Calculations on Be incorporated on the Si sublattice paired with a H interstitial in 4H-SiC (4H polytype, charge 0, spin 1/2, on the quasi-cubic site of Si, about C1 symmetry, nucleus: Si with 4 C at 1.87 to 1.90 Å, 1.87 Å from the atom with the most spin) with PBEsol on HSE06 geometries (remark: the isotropic part lacks core polarization) yield an isotropic ²⁹Si hyperfine coupling a of 7.45 MHz and an axial ²⁹Si hyperfine coupling b (A∥ = a + 2b) of -0.59 MHz. With DFT-HSE06, we obtain for P incorporated on the Si sublattice paired with P incorporated on the Si sublattice in hafnon (HfSiO₄) (charge -1, spin 1/2, about C1 symmetry, nucleus: Si with 4 O at 1.61 to 1.63 Å, 5.48 Å from the atom with the most spin) (remark: this charge is never the stable one; the isotropic part lacks core polarization) an isotropic ²⁹Si hyperfine coupling a of -2.23 MHz and an axial ²⁹Si hyperfine coupling b (A∥ = a + 2b) of -0.22 MHz. With DFT-HSE06, we obtain for C incorporated on the Al sublattice paired with Si incorporated on the Al sublattice in sapphire (Al₂O₃) (charge +1, spin 1/2, about C3 symmetry, nucleus: Si with 6 O at 1.77 to 1.87 Å, part of the defect, 3.58 Å from the atom with the most spin) (remark: the isotropic part lacks core polarization) an isotropic ²⁹Si hyperfine coupling a of -0.71 MHz and an axial ²⁹Si hyperfine coupling b (A∥ = a + 2b) of -0.26 MHz. Calculations on Mn on Si's site in zinc-blende SiGe (F-43m) (an ordered alloy, charge 0, spin 3/2, about C3v symmetry, nucleus: Si with 4 Ge at 2.40 to 2.41 Å, 3.92 Å from the atom with the most spin, mean of 6 alike) with DFT-HSE06 (remark: may be spin-contaminated; sensitive to the k-mesh; the isotropic part lacks core polarization) yield an isotropic ²⁹Si hyperfine coupling a of -3.87 MHz and an axial ²⁹Si hyperfine coupling b (A∥ = a + 2b) of 0.76 MHz. Calculations on Sn on Si's site next to interstitial Cr in diamond cubic Si (Fd-3m) (charge +1, spin 5/2, about C2v symmetry, nucleus: Si with 4 Si at 2.34 to 2.36 Å, 4.54 Å from the atom with the most spin, mean of 4 alike) with DD-PBE0 on HSE06 geometries (remark: the isotropic part lacks core polarization) yield an isotropic ²⁹Si hyperfine coupling a of -3.05 MHz and an axial ²⁹Si hyperfine coupling b (A∥ = a + 2b) of -0.22 MHz. Calculations on Al on Si's site next to Mg on Si's site in β-Si3N4 (P63/m) (charge 0, spin 1/2, about C1 symmetry, nucleus: Si with 4 N at 1.72 to 1.74 Å, 1.73 Å from the atom with the most spin, mean of 2 alike) with r²SCAN on HSE06 geometries (remark: the isotropic part lacks core polarization) yield an isotropic ²⁹Si hyperfine coupling a of 21.6 MHz and an axial ²⁹Si hyperfine coupling b (A∥ = a + 2b) of 0.22 MHz. With r²SCAN on HSE06 geometries, we obtain for Mg on In's site next to Si on In's site in bixbyite In2O3 (Ia-3) (charge +1, spin 1/2, on the In site with 6 O at a mean 2.18 Å and the In site with 6 O at a mean 2.19 Å, about C1 symmetry, nucleus: Si with 4 O at 1.66 to 1.70 Å, part of the defect, 2.81 Å from the atom with the most spin) (remark: a lower, rearranged state exists; the isotropic part lacks core polarization) an isotropic ²⁹Si hyperfine coupling a of 3.94 MHz and an axial ²⁹Si hyperfine coupling b (A∥ = a + 2b) of -0.41 MHz. With DFT-HSE06, we obtain for B incorporated on the Si sublattice paired with Zr incorporated on the Si sublattice in low quartz (SiO₂) (charge 0, spin 1/2, about C1 symmetry, nucleus: Si with 4 O at 1.60 to 1.62 Å, 3.32 Å from the atom with the most spin) (remark: the isotropic part lacks core polarization) an isotropic ²⁹Si hyperfine coupling a of 0.58 MHz and an axial ²⁹Si hyperfine coupling b (A∥ = a + 2b) of -0.32 MHz. Calculations on Ni on Si's site in Si2N2O (Cmc21) (charge -2, spin 1, about C1 symmetry, nucleus: Si with 1 O at 1.65 Å and 3 N at 1.65 to 1.75 Å, 3.04 Å from the atom with the most spin) with DD-PBE0 on HSE06 geometries (remark: the isotropic part lacks core polarization) yield an isotropic ²⁹Si hyperfine coupling a of 2.03 MHz and an axial ²⁹Si hyperfine coupling b (A∥ = a + 2b) of 0.40 MHz. With DFT-HSE06, we obtain for Si incorporated on the Y sublattice paired with Si incorporated on the Y sublattice in C-type Y₂O₃ (charge +1, spin 1/2, on the Y site with 6 O at a mean 2.28 Å and the Y site with 6 O at a mean 2.28 Å, about C1 symmetry, nucleus: Si with 4 O at 1.66 to 1.69 Å, part of the defect, 3.78 Å from the atom with the most spin) (remark: this charge is never the stable one; the isotropic part lacks core polarization) an isotropic ²⁹Si hyperfine coupling a of -23.2 MHz and an axial ²⁹Si hyperfine coupling b (A∥ = a + 2b) of -0.75 MHz. With DFT-HSE06, we obtain for Al incorporated on the Si sublattice paired with a H interstitial in zircon (ZrSiO₄) (charge -1, spin 1/2, about C1 symmetry, nucleus: Si with 4 O at 1.62 to 1.63 Å, 2.98 Å from the atom with the most spin) (remark: this charge is never the stable one; the isotropic part lacks core polarization) an isotropic ²⁹Si hyperfine coupling a of -1.18 MHz and an axial ²⁹Si hyperfine coupling b (A∥ = a + 2b) of -0.43 MHz. Calculations on Si on Hf's site next to Si on Hf's site in HfO2 (Pca21) (charge +1, spin 1/2, about C1 symmetry, nucleus: Si with 4 O at 1.64 to 1.67 Å, part of the defect, 2.84 Å from the atom with the most spin) with PBEsol on HSE06 geometries (remark: a lower, rearranged state exists; the electron may be partly the host's own; the isotropic part lacks core polarization) yield an isotropic ²⁹Si hyperfine coupling a of 4.30 MHz and an axial ²⁹Si hyperfine coupling b (A∥ = a + 2b) of -0.34 MHz.